First-principles data

Compound & Space group & Theory & Energy above the convex hull [meV atom⁻¹] & Calculated density [g cm⁻³] \\
\hline
Rb$_2$CdPu$_3$O$_{12}$ & No. 2 & r²SCAN+U & 79 & 6.15 \\
SrMoF$_5$ & No. 15 & r²SCAN+U & 51 & 4.27 \\